crystal & case & theory & d(Al–Cl) for the bond formed by the reaction [angstrom] & Al–Cl Mayer BO (bond made in the reaction) \\
\hline
transition structure for formation of Ti(C2H5)(CH3)Cl2 and Al(C2H5)2Cl via gas-phase ligand exchange of Ti(CH3)Cl3 with Al(C2H5)3 & step 1 of 2 on the singlet surface & ωB97X-D3(BJ) & 2.52 & 0.30 \\
product complex for the gas-phase ligand-exchange reaction Mo(CH3)Cl3 + Al(CH3)3 → Mo(CH3)2Cl2 + Al(CH3)2Cl & triplet electronic state & ωB97X-D3(BJ) & 2.25 & 0.67 \\